First-principles data

ZnO (space group F-43m) by r2SCAN's harmonic phonons, and in part a learned potential's expansion of a structure that it relaxed and DFT didn't → zero-point renormalisation (ZPR) of the bandgap using r2SCAN phonons -209 meV, ΔE_g(300 K) vs. the clamped-nuclei gap (r²SCAN phonons) -281 meV, band gap temperature coefficient near 300 K (r2SCAN phonons) -0.398 meV/K